Simulation summary

## monoclinic Sn3W2Se10 (#12)
TM results
density of states within about 0.4 eV of the Fermi level: 0.448 states/eV per atom

## orthorhombic InZr6Hf (#38), -0.8% uniaxial strain along [001]
r2SCAN+SOC results
density of states within about 0.4 eV of the Fermi level: 1.153 states/eV per atom

## hexagonal Al3MnY3SiGe (#174), spins alternating (10-10) planes
r2SCAN results
density of states within about 0.4 eV of the Fermi level: 0.456 states/eV per atom
largest spin moment on one atom: 2.744 μB

## tetragonal Ni9PdCo2 (#123)
r2SCAN results
density of states within about 0.4 eV of the Fermi level: 1.109 states/eV per atom
spin polarisation near the Fermi level: -73.76 %
largest spin moment on one atom: 2.029 μB

## trigonal HfNi (#157)
HSE06 results
density of states within about 0.4 eV of the Fermi level: 0.595 states/eV per atom

## trigonal ordered AuGaSe1.75Te0.25 (#156), on the lattice of In4Ga4Se7Te
rev-vdW-DF2 results
density of states within about 0.4 eV of the Fermi level: 0.625 states/eV per atom

## orthorhombic RuSrO3
r2SCAN results
density of states within about 0.4 eV of the Fermi level: 0.822 states/eV per atom

## Sn4Ta4TeSe3 (I4mm), +2% biaxial strain in the (001) plane, other dimensions held
r2SCAN+SOC results
density of states within about 0.4 eV of the Fermi level: 0.388 states/eV per atom

## trigonal Ga2SbNAs2 (#156)
HSEsol results
density of states within about 0.4 eV of the Fermi level: 0.225 states/eV per atom

## orthorhombic NiGe2 (#64), +1% biaxial strain in the (010) plane
optB88-vdW results
density of states within about 0.4 eV of the Fermi level: 0.375 states/eV per atom

## monoclinic Co2Ru5 (#12), spins parallel
AM05 results
density of states within about 0.4 eV of the Fermi level: 1.184 states/eV per atom
spin polarisation near the Fermi level: -15.76 %
largest spin moment on one atom: 1.470 μB

## orthorhombic PdGe2 (#64)
SG4 results
density of states within about 0.4 eV of the Fermi level: 0.355 states/eV per atom

## hexagonal Ni11Ir (#189)
r2SCAN results
density of states within about 0.4 eV of the Fermi level: 1.347 states/eV per atom
spin polarisation near the Fermi level: -72.38 %
largest spin moment on one atom: 0.814 μB

## U2Ni3Al (P63/mmc), +0.8% uniaxial strain along [11-20]
LDA results
density of states within about 0.4 eV of the Fermi level: 1.935 states/eV per atom
spin polarisation near the Fermi level: 10.61 %
largest spin moment on one atom: 0.515 μB

## cubic Mn2CuO4 (#227), spins up-up-down-down
AM05 results
density of states within about 0.4 eV of the Fermi level: 0.644 states/eV per atom
largest spin moment on one atom: 2.382 μB
energy relative to the parallel start: 96.68 meV per Mn atom

## InSb (Cmcm)
OFR2 results
density of states within about 0.4 eV of the Fermi level: 0.391 states/eV per atom
energy relative to the C2/m structure: -165.3 meV/atom